Calculated properties

HSE06 gives an O vacancy with added 2 H near the interface of HfO2 on Si(001) (0.3 Å into the amorphous HfO2 from interface 1, the upper (001) face of Si against HfO2) (remark: one site in one model; the defect moves or rebonds away from this site; a nearby site is lower; the passivant doesn't stay bonded at the defect; its depth differs with its charge; not checked against measurements) a binding energy (positive if bound) relative to 2 separate atoms of interstitial H 6.9 Å into the amorphous HfO2 (Fermi level at the VBM of Si) of 0.13 eV and a binding energy (positive if bound) relative to 2 separate atoms of interstitial H 6.9 Å into the amorphous HfO2 (Fermi level at mid-gap of Si) of 0.13 eV.